DFT results

crystal & symmetry & method & result \\
\hline
Ti₃Ta₂VN₆ & No. 38 & DFT (r2SCAN) & ρ_calc 9.076 g/cm3; mean nearest-neighbour distance 2.124 Å; a 5.287 Å; b-axis lattice constant 2.924 Å; unit-cell edge length c 15.16 Å; ⟨d_NN⟩ (Ta site, 6-fold coordination) 2.165 Å \\
Bi3Ge & Cm & DFT (PBE) & ρ_calc 8.949 g/cm3; mean nearest-neighbour distance 2.925 Å; a 8.051 Å; b-axis lattice constant 4.338 Å; unit-cell edge length c 8.131 Å; β (conventional cell) 113.9 degrees \\
Pb₂CGe & No. 160 & DFT (PBEsol) & ρ_calc 9.797 g/cm3; mean nearest-neighbour distance 2.316 Å; a 3.291 Å; unit-cell edge length c 27.06 Å; mean first-shell distance at the Pb site 3.036 Å \\
SnC₂O₆ & No. 21 & DFT (PBEsol) & ρ_calc 3.670 g/cm3; mean nearest-neighbour distance 1.439 Å; a 4.435 Å; b-axis lattice constant 8.840 Å; unit-cell edge length c 5.510 Å; ⟨d_NN⟩ (C site, 4-fold coordination) 1.389 Å \\